Computed values

With RPBE at r²SCAN's lattice, we obtain for C on Si's site next to interstitial C in diamond cubic Si [Fd-3m] (charge 0, D2d symmetry, local vibrational mode: the 3rd highest of 3) (remark: the ground state's spin is unsure) a harmonic wavenumber for a supercell of 64 lattice sites with single-k-point sampling of 536 cm⁻¹.
Calculations on a hydrogen–gallium defect pair (H<sub>i</sub>–Ga<sub>Ge</sub>) in rutile GeO<sub>2</sub> [P4<sub>2</sub>/mnm, No. 136] (charge 0, C1 symmetry, local vibrational mode: the 3rd highest of 3, a bend or wag of H across its bond to O) with RPBE at r²SCAN's lattice (remark: may lie within the host's longitudinal optical band) yield a harmonic vibrational frequency of 881 cm⁻¹.
Calculations on a vacancy–carbon defect pair (V<sub>Al</sub>–C<sub>Al</sub>) in sapphire (Al<sub>2</sub>O<sub>3</sub>) (charge -2, C3 symmetry, local vibrational mode: the 2nd highest of 2, mostly of atoms other than the defect's C) with r²SCAN (remark: its lab check passed, but had no case like this) yield a harmonic vibrational frequency of 1089 cm⁻¹.
With RPBE at r²SCAN's lattice, we obtain for a nitrogen substitutional on oxygen (N<sub>O</sub>) in monoclinic HfO<sub>2</sub> (charge +4, at a 3-fold site of O, C1 symmetry, local vibrational mode: the 2nd highest of 2, an asymmetric O-N-O stretch) (remark: its lab check passed, but had no case like this) a harmonic vibrational frequency of 907 cm⁻¹.
With r²SCAN+rVV10, we obtain for the band of the symmetric Mo-N stretch of NH2 bonded to two Mo (mixed with the skeletal bend at Mo bonded to 10 Mo and N; one mode per cell) at the reacting site after the step NH3 → NH2* + H* (NH3 dissociates at a bond to H) on bare Mo(110) (1.1 nm² cell) (remark: such values missed their lab check in r2SCAN+rVV10; the product may have lower forms) a harmonic frequency of 522 cm⁻¹ and a vibrational wavenumber in the harmonic approximation with hydrogen exchanged for deuterium of 494 cm⁻¹.
With ωB97X-D3(BJ), we obtain for gaseous La(NH2)⁺ (doublet, cation of: amidolanthanum) an ω_1 (harmonic, 6 modes in ascending order) of 346 cm⁻¹, an ω_2 (harmonic, 6 modes in ascending order) of 578 cm⁻¹, an ω_3 (harmonic, 6 modes in ascending order) of 580 cm⁻¹, an ω_4 (harmonic, 6 modes in ascending order) of 1532 cm⁻¹, an ω_5 (harmonic, 6 modes in ascending order) of 3517 cm⁻¹ and an ω_6 (harmonic, 6 modes in ascending order) of 3604 cm⁻¹.
Calculations on the band of the O-H stretch of weakly hydrogen-bonded OH bonded to Ga (one mode per cell) on amorphous InGaZnO<sub>4</sub> surface carrying 6.9 × 10¹⁴ OH/cm² (1.2 nm² surface cell) with r²SCAN+rVV10 (remark: such values missed their lab check in r2SCAN+rVV10; one small patch, and a learned potential made the glass) yield a harmonic frequency of 3682 cm⁻¹ and a vibrational wavenumber in the harmonic approximation with hydrogen exchanged for deuterium of 2681 cm⁻¹.
With PBEsol, we obtain for the band of the Hf-Cl stretch of Cl bonded to Hf (one mode per cell) at the reacting site after the step HfCl4 → HfCl3* + Cl* on bare Ru(0001) (1.0 nm² cell) (remark: such values missed their lab check in r2SCAN+rVV10; the product may have lower forms) a harmonic frequency of 368 cm⁻¹.